Q: What does r²SCAN give for Br substituting for Cl in Na3CrCl6 (P-31c) (1 in 24)?
A: The unit cell dimension a is 6.816 Å, the lattice parameter c is 12.07 Å, the avg. dopant–NN distance is 2.521 Å and the relative change in volume per atom is 0.760 %.

Q: What does GGA-PBEsol give for ZnCoZr₂ (P4/mmm, no. 123)?
A: The unit cell dimension a is 3.215 Å and the lattice parameter c is 6.470 Å.

Q: What does GGA-PBEsol give for NbW₂TiO₈ (Pmm2, no. 25)?
A: The unit cell dimension a is 4.022 Å, the b-axis length is 6.099 Å and the lattice parameter c is 8.479 Å.

Task: estimate the r2SCAN+D3(BJ) result for I_S (site 2 of 3) in zirconium trisulphide (ZrS₃) (P2₁/m, no. 11) (substitution level 1/24).
Answer: unit cell dimension a 5.139 Å, b-axis length 3.637 Å, lattice parameter c 9.096 Å, avg. dopant–NN distance 2.734 Å and relative change in volume per atom 1.298 %

Task: estimate the r²SCAN result for V5GaB2 (I4/mcm).
Answer: unit cell dimension a 5.797 Å and lattice parameter c 10.88 Å

Task: estimate the r²SCAN result for AlZnMg₆ (P3m1, no. 156).
Answer: unit cell dimension a 6.162 Å and lattice parameter c 4.900 Å

Q: What does r²SCAN give for Pd₃MgCa₂Sb₄ (P-4m2, no. 115)?
A: The unit cell dimension a is 4.416 Å and the lattice parameter c is 11.88 Å.

Task: estimate the r²SCAN result for Cu₄RhTa (F-43m, no. 216).
Answer: unit cell dimension a 6.707 Å

Q: What does r²SCAN give for ZrBa₆O₈ (I4/mmm, no. 139)?
A: The unit cell dimension a is 7.618 Å and the lattice parameter c is 10.77 Å.

Task: estimate the GGA-PBEsol result for In₃Au₄Sb₃Bi₂ (Cm, no. 8).
Answer: unit cell dimension a 8.026 Å, b-axis length 4.669 Å and lattice parameter c 16.54 Å

Q: What does r²SCAN give for Sb substituting for Sn in Ni10Sn3 (P63/m) (1 in 6)?
A: The unit cell dimension a is 7.010 Å, the lattice parameter c is 7.667 Å, the avg. dopant–NN distance (13 neighbors) is 2.690 Å and the relative change in volume per atom is 0.042 %.

Q: What does r2SCAN+rVV10 give for Sn substituting for Ta in TaS2 (R-3m) (1 in 8)?
A: The unit cell dimension a is 3.445 Å, the lattice parameter c is 35.74 Å, the avg. dopant–NN distance (6 neighbors) is 2.541 Å and the relative change in volume per atom is 3.466 %.

Task: estimate the r²SCAN result for W_Cu in orthorhombic CuSrO₂ (x_W = 25%).
Answer: unit cell dimension a 3.665 Å, b-axis length 15.89 Å, lattice parameter c 4.287 Å, avg. dopant–NN distance (4 neighbors) 1.878 Å and relative change in volume per atom 9.463 %

Q: What does r²SCAN give for Hf_Sb in famatinite Cu₃SbS₄ (substitution level 1/4)?
A: The unit cell dimension a is 5.365 Å, the lattice parameter c is 10.73 Å, the avg. dopant–NN distance (4 neighbors) is 2.408 Å and the relative change in volume per atom is -0.351 %.

Task: estimate the r²SCAN result for Zr_Nb (site 1 of 2) in AlZnNb₄C₂ (P-6m2, no. 187) (substitution level 1/16).
Answer: unit cell dimension a 3.138 Å, lattice parameter c 13.81 Å, avg. dopant–NN distance (3 neighbors) 2.270 Å and relative change in volume per atom 0.914 %

Q: What does r²SCAN give for W_Zr in ordered ZrCuGe₀.₅Si₀.₅P (P-4m2, no. 115) (substitution level 1/8)?
A: The unit cell dimension a is 3.579 Å, the lattice parameter c is 9.499 Å, the avg. dopant–NN distance (12 neighbors) is 2.862 Å and the relative change in volume per atom is -1.484 %.